DFT results

LiTaNb2O8 in P-1 / r²SCAN / average distance between Ta and its 5 nearest neighbours: 1.964 Å
indium orthotantalate in #5 / r²SCAN / average distance between Ta and its 5 nearest neighbours: 1.974 Å